BLYP gives layered LiCoO2 (space group R-3m) (-0.5% biaxial strain in the (11-20) plane) a min. optical phonon freq. at Γ (imag. as negative) of 201.6 cm^-1.

LDA gives L10 PtZn (space group P4/mmm) (+2% biaxial strain in the (001) plane, other dimensions held) a min. optical phonon freq. at Γ (imag. as negative) of 151.3 cm^-1.

GFN1-xTB (tight binding) gives wurtzite BN (ε_biax = -2.25% in the (0001) plane) a min. optical phonon freq. at Γ (imag. as negative) of 460.7 cm^-1.

PBE gives Co3IrGeSi3 (space group R3, no. 146) a min. optical phonon freq. at Γ (imag. as negative) of 123.2 cm^-1.

MACE-MPA-0 (machine-learned potential) predicts that PdPtCoMn (space group Pmmm, no. 47) has a min. optical phonon freq. at Γ (imag. as negative) of 105.7 cm^-1.

PET-OMat-S (machine-learned potential) gives Fe3Ru3Gd2Si4 (space group P2/m, no. 10) a min. optical phonon freq. at Γ (imag. as negative) of -31.78 cm^-1.

r2SCAN predicts that TaSi3C2Ge2 (space group P3m1) has a min. optical phonon freq. at Γ (imag. as negative) of 51.16 cm^-1.

PBE predicts that BiMgK (space group P4/nmm, no. 129) ([100], [001] shear strain component = +2.25%) has a min. optical phonon freq. at Γ (imag. as negative) of 52.56 cm^-1.

rev-vdW-DF2 gives SnAl2CdO6 (space group P-3m1, no. 164) (ε_biax = -0.75% in the (0001) plane) a min. optical phonon freq. at Γ (imag. as negative) of 51.88 cm^-1.

PET-OMAD-S (machine-learned potential) predicts that ordered Ga0.5Al0.5Sb (space group P3m1, no. 156) (ε_biax = -0.5% in the (10-10) plane) has a min. optical phonon freq. at Γ (imag. as negative) of 29.46 cm^-1.

SevenNet-l3i5 (machine-learned potential) predicts that GaScO3 (space group R32, no. 155) (in the unit cell of InGaO3) has a min. optical phonon freq. at Γ (imag. as negative) of 126.1 cm^-1.

SevenNet-l3i5 (machine-learned potential) gives Al2Mo4CN (space group P-3m1, no. 164) a min. optical phonon freq. at Γ (imag. as negative) of 51.34 cm^-1.